Simulation summary

PBE0-D3(BJ) predicts that the gas-phase reaction AsH2(CF3) → AsH2 + CF3 has an As-C bond length to the leaving ligand in the reactant of 2.006 angstrom, a cumulative Wiberg-Mayer bond order of the leaving ligand to the remaining fragment of 0.91, a relaxed force constant of the dissociating bond of 229 N/m, a q$_{Bader}$(leaving ligand) in the reactant of -0.39 e and an electronic dissociation energy with fragments kept at their geometries in the reactant of 279 kJ/mol.